Calculated properties

| Formula | Case | Functional | Remark | Thermodynamic threshold energy at 0 K [eV] |
|---|---|---|---|---|
| electron-impact fragmentation of HfO(OH)<sub>2</sub> gas into the positive ion HfO(OH)⁺ and the negative ion OH⁻ | - | PBE0-D3(BJ)//ωB97X-D3(BJ) | not checked against measurements | 10.70 |
| dissociative (e,2e) reaction of gas-phase (SiCl<sub>3</sub>)<sub>2</sub>O leading to neutral SiCl<sub>3</sub>OSiCl<sub>2</sub> and the Cl⁺ ion | parent molecule: hexachlorodisiloxane | B2GP-PLYP-D3(BJ)//ωB97X-D3(BJ) | not checked against measurements | 17.62 |
| Cl-loss channel forming Al(NCO)⁻ in DEA to gaseous AlCl(NCO) | - | B2GP-PLYP-D3(BJ)//ωB97X-D3(BJ) | not checked against measurements | 2.87 |
| the gas-phase ion-pair formation e⁻ + TiHCl → TiCl⁺ + H⁻ + e⁻ | - | CCSD(T)//ωB97X-D3(BJ) | not checked against measurements | 9.17 |
| the gas-phase dissociative ionization e⁻ + Me2S → SMe⁺ + CH3 + 2 e⁻ | parent molecule: dimethyl sulfide | ωB97M-V//ωB97X-D3(BJ) | not checked against measurements | 12.31 |
| gas-phase dissociative ionization e⁻ + GeHMeCl → GeHMe + Cl⁺ + 2 e⁻ | - | CCSD(T)//ωB97X-D3(BJ) | not checked against measurements | 15.95 |
| GaFI⁺ + F + 2e⁻ channel in electron ionization of gaseous GaF<sub>2</sub>I | - | PBE0-D3(BJ)//ωB97X-D3(BJ) | not checked against measurements | 13.06 |
| gas-phase dissociative ionization e⁻ + SiMe2(SiH3) → SiMe2⁺ + SiH3 + 2 e⁻ | - | B2GP-PLYP-D3(BJ)//ωB97X-D3(BJ) | not checked against measurements | 9.95 |
| dipolar dissociation (DD) channel e⁻ + SnFI → F⁻ + [SnI]⁺ + e⁻ (gas phase) | - | B2GP-PLYP-D3(BJ)//ωB97X-D3(BJ) | not checked against measurements | 8.51 |
| gas-phase ion-pair formation e⁻ + TaCl2(OMe) → TaCl2⁻ + OCH3⁺ (rearranged) + e⁻ | - | ωB97M-V//ωB97X-D3(BJ) | not checked against measurements; spin-contaminated; a ground state's spin is unsure | 10.62 |
| the gas-phase dissociative ionization e⁻ + Zr(CH2SiMe3)Cl3 → ZrCl3⁺ + CH2SiMe3 + 2 e⁻ | - | B2GP-PLYP-D3(BJ)//ωB97X-D3(BJ) | not checked against measurements | 11.09 |
| the gas-phase dissociative electron attachment e⁻ + IrCp(CO)(NMe3) → IrCp(NMe3)⁻ (rearranged) + CO | - | ωB97M-V//ωB97X-D3(BJ) | not checked against measurements | 2.61 |
| the gas-phase dissociative electron attachment e⁻ + CF3CH=CHCF3 → CF3CHCH + CF3⁻ | parent molecule: (E)-1,1,1,4,4,4-hexafluoro-2-butene | r²SCAN-D4//ωB97X-D3(BJ) | not checked against measurements | 2.79 |
| electron-impact fragmentation of PO<sub>2</sub>(OH) gas into the positive ion PO<sub>2</sub>⁺ and the negative ion OH⁻ | - | r²SCAN-D4//ωB97X-D3(BJ) | not checked against measurements | 13.60 |
| the gas-phase dissociative electron attachment e⁻ + SiHFCl → SiHCl + F⁻ | - | B2GP-PLYP-D3(BJ)//ωB97X-D3(BJ) | not checked against measurements | 1.80 |
| SiHF⁺ + Br + 2e⁻ channel in electron ionization of gaseous SiHFBr | - | CCSD(T)//ωB97X-D3(BJ) | not checked against measurements | 12.08 |
| gas-phase dissociative ionization e⁻ + PH2(NHMe) → PH2 + NHMe⁺ (rearranged) + 2 e⁻ | - | PBE0-D3(BJ)//ωB97X-D3(BJ) | not checked against measurements | 9.03 |
| dipolar dissociation (DD) channel e⁻ + SiHF<sub>3</sub> → F⁻ + [SiHF<sub>2</sub>]⁺ + e⁻ (gas phase) | - | r²SCAN-D4//ωB97X-D3(BJ) | not checked against measurements | 12.08 |
| dissociative (e,2e) reaction of gas-phase CuHCl leading to neutral CuCl and the H⁺ ion | - | B2GP-PLYP-D3(BJ)//ωB97X-D3(BJ) | not checked against measurements | 14.41 |
| gas-phase dissociative electron attachment e⁻ + MeCN → CMe⁻ + N | parent molecule: acetonitrile | B2GP-PLYP-D3(BJ)//ωB97X-D3(BJ) | not checked against measurements | 8.76 |
| the gas-phase dissociative electron attachment e⁻ + 1-C4H8 → CH2CHCH2CH2⁻ + H | parent molecule: 1-butene | r²SCAN-D4//ωB97X-D3(BJ) | not checked against measurements | 4.10 |
| the gas-phase ion-pair formation e⁻ + ZnEtCl → ZnCl⁻ + C2H5⁺ + e⁻ | - | r²SCAN-D4//ωB97X-D3(BJ) | not checked against measurements | 8.97 |
| gas-phase dissociative ionization e⁻ + InMeI → InI + CH3⁺ + 2 e⁻ | - | PBE0-D3(BJ)//ωB97X-D3(BJ) | not checked against measurements | 10.68 |
| gas-phase dissociative ionization e⁻ + GeCl3(NHMe) → GeCl2(NHMe) + Cl⁺ + 2 e⁻ | - | ωB97M-V//ωB97X-D3(BJ) | not checked against measurements | 16.82 |
| gas-phase reaction e + AlCl → Cl⁺ + Al + 2e | - | r²SCAN-D4//ωB97X-D3(BJ) | not checked against measurements | 18.17 |
| gas-phase ion-pair formation e⁻ + GeMe2I → GeMe2⁺ + I⁻ + e⁻ | - | ωB97M-V//ωB97X-D3(BJ) | not checked against measurements | 6.70 |
| the gas-phase dissociative electron attachment e⁻ + SiPhCl2 → SiPhCl + Cl⁻ | - | B2GP-PLYP-D3(BJ)//ωB97X-D3(BJ) | not checked against measurements | -0.28 |
| gas-phase ion-pair formation e⁻ + GaH3(OMe2) → GaH3⁻ + Me2O⁺ + e⁻ | - | PBE0-D3(BJ)//ωB97X-D3(BJ) | not checked against measurements | 9.83 |
| gas-phase dissociative ionization e⁻ + Nb(NMe2) → Nb + NMe2⁺ + 2 e⁻ | - | r²SCAN-D4//ωB97X-D3(BJ) | not checked against measurements; a ground state's spin is unsure; the ion is taken intact, though it has a lower isomer | 11.95 |
| gas-phase ion-pair formation e⁻ + HfF2(NMe2) → HfF2⁺ + NMe2⁻ + e⁻ | - | CCSD(T)//ωB97X-D3(BJ) | not checked against measurements | 11.17 |
| PH<sub>2</sub>⁺ + O + 2e⁻ channel in electron ionization of gaseous P(O)H<sub>2</sub> | - | ωB97M-V//ωB97X-D3(BJ) | not checked against measurements | 14.30 |
| gas-phase dissociative electron attachment e⁻ + MnMe(CO)4 → Mn(CO)4 + CH3⁻ | - | PBE0-D3(BJ)//ωB97X-D3(BJ) | not checked against measurements; a ground state's spin is unsure | 2.12 |